DFT results

C₂H₃N₂Br₂ (space group P-1, triclinic)
functional: r2SCAN+D4
formation energy from the elements: 0.07 eV/atom

KAu2O4 (space group I41/a)
functional: DFT (PBE)
formation energy from the elements: -0.52 eV/atom